First-principles data

orthorhombic YMg$_7$Zn$_5$ intermetallic [Imm2, #44]; DFT (r2SCAN); bare Drude plasma energy 4.70 eV; lowest principal unscreened plasma frequency 4.00 eV; lowest bulk plasmon energy 11.80 eV; plasmonic figure of merit −ε′/ε″ at 633 nm 0.72; percentage of solar radiation absorbed by an opaque slab 26 %; fraction of daylight transmitted by a 10-nm-thick film 14 %
SmRu2B2 [Fddd]; DFT (r2SCAN); bare Drude plasma energy 2.90 eV; lowest principal unscreened plasma frequency 1.95 eV; lowest bulk plasmon energy 15.88 eV; percentage of solar radiation absorbed by an opaque slab 48 %; fraction of daylight transmitted by a 10-nm-thick film 22 %; bandwidth of hyperbolic dispersion 0.01 eV
tetragonal Sc$_4$Mg intermetallic [I4/mmm, #139]; DFT (r2SCAN); bare Drude plasma energy 2.73 eV; lowest principal unscreened plasma frequency 2.10 eV; lowest bulk plasmon energy 4.94 eV; width of the transparency window above the plasmon 0.00 eV; plasmonic figure of merit −ε′/ε″ at 633 nm 0.22; percentage of solar radiation absorbed by an opaque slab 44 %
tetragonal La$_3$Ni$_2$B$_2$N$_3$ [I4/mmm, #139]; DFT (r2SCAN); bare Drude plasma energy 4.22 eV; lowest principal unscreened plasma frequency 2.68 eV; lowest bulk plasmon energy 1.49 eV; width of the transparency window above the plasmon 0.00 eV; percentage of solar radiation absorbed by an opaque slab 56 %; fraction of daylight transmitted by a 10-nm-thick film 43 %
triclinic C$_{24}$H$_{24}$F$_6$PS$_{16}$ [P$\bar{1}$, #2]; r2SCAN+rVV10; bare Drude plasma energy 0.84 eV; lowest principal unscreened plasma frequency 0.01 eV; lowest bulk plasmon energy 0.59 eV; interband absorption onset energy 1.01 eV; width of the transparency window above the plasmon 0.42 eV; percentage of solar radiation absorbed by an opaque slab 87 %
tetragonal calcium ruthenium germanide (CaRu$_2$Ge$_2$) [I4/mmm, #139]; DFT (r2SCAN); bare Drude plasma energy 2.98 eV; lowest principal unscreened plasma frequency 2.21 eV; lowest bulk plasmon energy 18.91 eV; percentage of solar radiation absorbed by an opaque slab 51 %; fraction of daylight transmitted by a 10-nm-thick film 33 %; bandwidth of hyperbolic dispersion 0.00 eV
PrPd2Ge [Pnma]; DFT (r2SCAN); bare Drude plasma energy 2.31 eV; lowest principal unscreened plasma frequency 1.74 eV; lowest bulk plasmon energy 13.35 eV; plasmonic figure of merit −ε′/ε″ at 633 nm 0.01; percentage of solar radiation absorbed by an opaque slab 46 %; fraction of daylight transmitted by a 10-nm-thick film 25 %
tetragonal Bi$_2$Cu$_2$InO$_4$S$_2$ [I4/mmm, #139]; r2SCAN+rVV10; bare Drude plasma energy 1.72 eV; lowest principal unscreened plasma frequency 0.31 eV; lowest bulk plasmon energy 0.99 eV; width of the transparency window above the plasmon 0.81 eV; percentage of solar radiation absorbed by an opaque slab 75 %; fraction of daylight transmitted by a 10-nm-thick film 70 %
monoclinic titanium diantimonide [C2/m, #12]; DFT (r2SCAN); bare Drude plasma energy 3.40 eV; lowest principal unscreened plasma frequency 2.68 eV; lowest bulk plasmon energy 16.63 eV; percentage of solar radiation absorbed by an opaque slab 47 %; fraction of daylight transmitted by a 10-nm-thick film 20 %; bandwidth of hyperbolic dispersion 0.00 eV
MgAg5Ga [P4/mmm]; DFT (r2SCAN); bare Drude plasma energy 7.96 eV; lowest principal unscreened plasma frequency 7.59 eV; lowest bulk plasmon energy 7.72 eV; plasmonic figure of merit −ε′/ε″ at 633 nm 2.5; percentage of solar radiation absorbed by an opaque slab 15 %; fraction of daylight transmitted by a 10-nm-thick film 38 %
hexagonal LaNi$_2$Al intermetallic [P6$_3$/mmc, #194]; DFT (r2SCAN); bare Drude plasma energy 4.46 eV; lowest principal unscreened plasma frequency 3.57 eV; lowest bulk plasmon energy 12.42 eV; plasmonic figure of merit −ε′/ε″ at 633 nm 0.16; percentage of solar radiation absorbed by an opaque slab 40 %; fraction of daylight transmitted by a 10-nm-thick film 29 %
Ga4Al5 [Cmmm]; DFT (r2SCAN); bare Drude plasma energy 10.05 eV; lowest principal unscreened plasma frequency 8.89 eV; lowest bulk plasmon energy 14.66 eV; plasmonic figure of merit −ε′/ε″ at 633 nm 1.9; percentage of solar radiation absorbed by an opaque slab 11 %; fraction of daylight transmitted by a 10-nm-thick film 8 %